Computed values

1. diamond (carbon), biaxially strained by +1.6% in the (001) plane: RPBE strain energy 9.392 meV per atom, mean in-plane stress (negative in compression) 16.91 GPa